First-principles data

crystal & symmetry & method & remark & formation energy [eV per atom] \\
\hline
CsRbSbTlCl6 & F-43m & DFT-r2SCAN & doubtful: it includes the strain energy of another functional's geometry & -1.6 \\
LuCo3P2 & P6/mmm & DFT (LDA) & doubtful: it includes the strain energy of another functional's geometry & -0.9 \\